{"formula": "α-quartz silica", "sg": "P3₂21", "case": "pair made of Sn at the Si position and S at the O position, charge +3, spin 1/2, about C1 symmetry, nucleus: Si with 4 O at 1.57 to 1.75 Å, 2.95 Å from the atom with the most spin", "xc": "HSE06 hybrid DFT", "net spin within the atom's Voronoi cell [electrons]": 0.002, "d-projected spin magnetization within the atom's PAW sphere [electrons]": 0.001}